Compound & Space group & System & expt. & Theory & Remark & Result \\
\hline
Mn2FeNi & P4/mmm & -1.5% uniaxial strain along [110] & - & GGA-PBE & - & calculated Eg 0.00 eV \\
Ca2ScTaO6 & #87 & - & - & GGA-PBE & doubtful & hole effective mass (harmonic mean over directions) 0.814 m₀ \\
Sn3PtS8 & #12 & - & - & DFT-LDA & - & cell volume per atom 20.6 A^3/atom \\
RhPt & R-3m & +1.6% biaxial strain in the (0001) plane, other dimensions held & - & GGA-PBEsol & - & lowest zone-centre optic mode frequency (negative when imaginary) 123.0 cm-1 \\
Li2BiSbS4 & #51 & - & - & r2SCAN meta-GGA & - & calculated Eg 0.00 eV \\
14H-SiC & - & biaxially strained by +1.5% in the (10-10) plane, cell otherwise fixed & unstrained SiC (4H, P63mc): band gap = 3.23 eV (approximate) & GGA-PBE & - & calculated Eg 1.67 eV \\
HfTiOs2As2 & #38 & - & - & PET-OMat-S (machine-learned potential) & without LO-TO splitting & highest optical phonon frequency at Γ 289 cm-1 \\
Hg3S2Te & I-4m2 & - & - & r2SCAN+D3(BJ) & - & E_f -0.21 eV atom⁻¹ \\